The reaction O-H* + Ru(tmm)(CO)3 → O-Ru(CO)3(tmm·H)* (Ru(tmm)(CO)3 = tricarbonyl(trimethylenemethane)ruthenium) at a full inhibitor layer of benzoic acid (bound by PhCOOH + OH* → C7H5O2* + H2O; 0.7 per nm²) on SiOCH model surface of methylated a-SiO2 (2.8 Si-CH3/nm², 1.4 OH/nm²) (A = 1.45 nm², P = 10 Pa) was studied in transition-state theory on r2SCAN+rVV10 (remark: not checked against measurements; one patch of a glass that a learned potential made; the slab may have a lower form; with estimated vibrations), where its base-10 logarithm of the Arrhenius A factor for reaction from the adsorbed precursor state in s⁻¹ at 250 °C equals 13.1 and its log k (base 10, k in s⁻¹) for the surface reaction from the adsorbed state at 250 °C equals -4.7.
Within LAK on r2SCAN geometries, P-doped Ge (Fd-3m, 3.12 at.% substitutional P, 1.4×10²¹ cm⁻³) (periodically doped with neutral impurities, r2SCAN cell parameters from before doping, excluding SOC, CB edge read at the L point) (remark: not checked against measurements) is found to have an electron–dopant scattering potential (rms matrix element × cell volume) for states 1.11 Å⁻¹ apart and 0.03 eV from the band edge of 48 eV Å³.
Within r2SCAN+rVV10, Cl-adsorbed Al(110) (θ = 8.9 Cl/nm², initially adsorbate-free surface) (in-plane supercell area: 0.90 nm2) (remark: a rebuilt layer, which a real surface needn't reach) is found to have a mean QTAIM (Bader) atomic charge in the starting surface, surface Al subsequently bonded to 1 added Cl of -0.07 e, a mean atoms-in-molecules (AIM) Bader charge after the modification for surface Al having 1 added Cl in its coordination shell of 0.52 e, a mean interatomic distance, prior to modification, along the Al–Al back bonds that stay intact, for surface Al binding 1 added Cl of 2.787 angstrom and a mean bond distance from surface Al carrying 1 added Cl to its back-bonded Al neighbors, intact bonds, after modification of 2.798 angstrom.
Within PBE0-D3(BJ)//ωB97X-D3(BJ), the exchange reaction Al(CH3)2Cl(g) + Si2H6(g) → AlH(CH3)Cl(g) + CH3SiH2SiH3(g) (remark: not checked against measurements) is found to have an enthalpy of reaction at 298 K of 8.7 kJ mol⁻¹.
An O atom (neighbours Ga at 1.92 Å (which has 4 O), Zn at 2.16 Å (5 O), In at 2.24 Å (6 O), In at 2.28 Å (6 O); 2.48 Å from the defect) at interstitial H (charge 0; as H on metal; nearest metals Zn at 1.7 Å, In at 2.7 Å, In at 2.9 Å, Zn at 2.9 Å and In at 3.5 Å) in In-Ga-Zn oxide (amorphous, 5:1:3 metal atomic ratio) was studied in LAK on r2SCAN geometries (remark: a learned potential made the glass; the structure isn't a minimum in HSE06; this form is never the stable one in HSE06), where its spin-up minus spin-down s-electron count in the atomic PAW sphere equals 0.005 electrons and its p contribution to the atom's net spin in its projector augmented-wave (PAW) sphere equals 0.077 electrons.
the dehydrogenation of NH3* to NH2* by adsorbed N,N'-dimethylacetamidinate to form the adsorbed amidine on Rh(111) (HMe-amd: N,N'-dimethylacetamidine, Me-amd: N,N'-dimethylacetamidinate) was studied in optB88-vdW//rev-vdW-DF2 (remark: the same calculation in rev-vdW-DF2 missed its lab check), where its activation energy relative to the separately adsorbed reactants equals 0.74 eV.
CF* → C* + F* on Ru(0001) was studied in rev-vdW-DF2 (remark: this method missed its lab check), where its forward activation barrier from the adsorbed reactant equals 0.97 eV.
A Zn atom (bonded to 3 O; to 4 O without the defect; 2.25 Å from the defect) at interstitial H (charge -1; as a hydroxyl; nearest metals Zn at 2.2 Å, Zn at 2.3 Å, Zn at 2.4 Å, Zn at 2.6 Å and In at 2.8 Å) in non-crystalline In-Zn oxide of metal composition In:Zn = 1:3 was studied in HSE06 on r2SCAN geometries (remark: such values missed their lab check; a learned potential made the glass; it may ionize in a larger cell; metals trap two of the electrons, and in HSE06 such forms are almost never as stable as charge +1), where its C_Q(⁶⁷Zn) equals 28.1 MHz.
An In atom (neighbours O at 2.12, 2.14, 2.22, 2.24, 2.31 and 2.44 Å; nearest metal In at 3.10 Å; 4.93 Å from the defect) at an O vacancy (charge +1; the missing O was bonded to 1 In and 2 Ga; nearest metals Ga at 1.7 Å, Ga at 1.7 Å, In at 2.6 Å, In at 3.6 Å and In at 3.9 Å) in non-crystalline In-Ga oxide of metal composition In:Ga = 1:1 was studied in r²SCAN (remark: a learned potential made the glass; this form is never the stable one in HSE06), where its spin-up minus spin-down s-electron count in the atomic PAW sphere equals 0.005 electrons, its p contribution to the atom's net spin in its projector augmented-wave (PAW) sphere equals 0.002 electrons and its atomic d spin population ρd within the PAW radius equals 0.001 electrons.
Within HSE, Mn on the In site (Mn(In)) in cubic indium oxide (charge 0, spin 2, on the In site with 6 O at a mean 2.19 Å, about C2 symmetry, nucleus: O with 3 In at 2.10 to 2.18 Å and 1 Mn at 2.30 Å, 2.3 Å from the atom with the most spin, mean of 2 alike) is found to have a smallest-magnitude principal value of the ¹⁷O hyperfine tensor of -8.73 MHz, a ¹⁷O A-tensor eigenvalue of intermediate magnitude of -9.05 MHz, a largest-magnitude principal value of the ¹⁷O hyperfine tensor of -15.6 MHz and a core correction A1c to the ¹⁷O Fermi-contact hyperfine coupling of 1.48 MHz.
Within HSE06 on r2SCAN geometries, an O atom (neighbours Zn at 2.00 Å (which has 4 O), In at 2.11 Å (5 O), In at 2.17 Å (5 O), In at 2.26 Å (4 O); 2.55 Å from the defect) at an O vacancy holding one H (charge 0; as H on metal; the missing O was bonded to 2 In and 2 Zn; nearest metals In at 1.8 Å, In at 2.0 Å, In at 2.5 Å, Zn at 2.5 Å and Zn at 2.8 Å) in In-Ga-Zn oxide (amorphous, 5:1:6 metal atomic ratio) (remark: not checked against measurements; a learned potential made the glass; it may ionize in a larger cell; this form is never the stable one in HSE06) is found to have a one-third of the trace of the ¹⁷O hyperfine tensor of -43.2 MHz, a ¹⁷O hyperfine principal value (smallest in magnitude) of -34.4 MHz, a ¹⁷O hyperfine tensor eigenvalue of second-largest magnitude of -34.8 MHz and a largest-magnitude principal value of the ¹⁷O hyperfine tensor of -60.3 MHz.
Within RPBE, migration of the C interstitial in C54 titanium disilicide (No. 70) (path: the lowest for long-range travel along one line) (remark: a rival form or path lies close; not checked against measurements) is found to have a migration volume ΔVm = ∂Em/∂P of 6.4 Å³, a ∂Em/∂ε_biax in the (001) plane, tensile strain positive of -237 meV/% and a slope of the hopping barrier versus tensile strain for uniaxial loading along [100] of -69 meV/%.